DFT results

Formula & Case & Theory & Remark & O K-edge absorption onset at a cross section of 0.25 Mb [eV] & O K-edge absorption centroid position in the 528–548 eV window [eV] & X-ray absorption peak energy Ep (O K edge, 1st of 3 peaks) [eV] & O K-edge photoabsorption peak location (no. 2 of 3) [eV] & Energy position of peak 3 of 3 in the O K-edge absorption spectrum [eV] \\
\hline
amorphous InGaZnO4 & O atom (neighbours Ga at 1.85 Å (which has 4 O), Ga at 1.94 Å (4 O), Zn at 1.96 Å (4 O)), defect-free, quenched sample 5, 1 eV broadening, energy scale calibrated to ZnO's measured peak & LAK with a full core hole on r2SCAN geometries & such values missed their lab check; a learned potential made the glass & 532.19 & 538.75 & 535.2 & 538.1 & 545.9 \\